Within r2SCAN meta-GGA, MnCo2Rh3 (space group P4/mmm) is found to have an E_form of -0.10 eV per atom.
Y3Ni13B2 (space group P6/mmm) was studied in DFT (PBE), where its E_form equals -0.43 eV per atom.
Within r2SCAN meta-GGA, YIrSi (space group Pnma) is found to have an E_form of -1.14 eV per atom.
Within r2SCAN meta-GGA, Ti4C3S (space group P63/mmc) is found to have an E_form of -1.19 eV per atom.
CePt3 (space group Pm-3m) was studied in DFT (PBE), where its E_form equals -0.96 eV per atom.
Within r2SCAN meta-GGA, MgCoGa2 (space group Cmcm) is found to have an E_form of -0.14 eV per atom.
MoP (molybdenum phosphide) (space group I41md) was studied in r2SCAN meta-GGA, where its E_form equals -0.66 eV per atom.
Within r2SCAN meta-GGA, Sr2Fe3O3Se2 (space group Pbam) is found to have an E_form of -1.71 eV per atom.
Within r2SCAN+rVV10, La2Br2Cl (space group C2/m) is found to have an E_form of -1.97 eV per atom.
Within r2SCAN+rVV10, Cu3BrCl2 (space group P42/mmc) is found to have an E_form of -0.36 eV per atom.
Within r2SCAN meta-GGA, Ti5GeTe2 (space group I4/mcm) is found to have an E_form of -0.63 eV per atom.
Within r2SCAN+U, CaMo2O4 (space group I41/amd) is found to have an E_form of -2.36 eV per atom.
Bi2O3 (bismuth oxide) (space group P42/mnm) was studied in r2SCAN+rVV10, where its E_form equals -1.25 eV per atom. Experimentally, Bi2O3 (P21/c) has a formation enthalpy of -577 kJ/mol (298 K).
Within DFT (PBEsol), UPS (space group P4/nmm) is found to have an E_form of -1.19 eV per atom.
Gd2Ni2Al (space group Immm) was studied in r2SCAN meta-GGA, where its E_form equals -0.47 eV per atom.
Within HSE06 hybrid DFT, EuGa2H8 (space group I-4) is found to have an E_form of -0.15 eV per atom.
Li9BN4 (space group C2/m) was studied in r2SCAN meta-GGA, where its E_form equals -0.63 eV per atom.
Within r2SCAN meta-GGA, SrNi2Ge (space group P63/mmc) is found to have an E_form of -0.41 eV per atom.
Ni4Zn5Sb4 (space group P-43m) was studied in r2SCAN meta-GGA, where its E_form equals -0.10 eV per atom.
LiMg2AlO4 (space group Cmmm) was studied in r2SCAN meta-GGA, where its E_form equals -2.96 eV per atom.
TlGaF4 (space group P4/mbm) was studied in HSEsol, where its E_form equals -2.50 eV per atom.
CsBeVO4 (space group F-43m) was studied in r2SCAN+rVV10, where its E_form equals -2.72 eV per atom.
Within r2SCAN meta-GGA, K3CuC4 (space group R-3m) is found to have an E_form of 0.20 eV per atom.
Within r2SCAN+rVV10, Li3YI6 (lithium yttrium iodide) (space group R-3) is found to have an E_form of -1.45 eV per atom.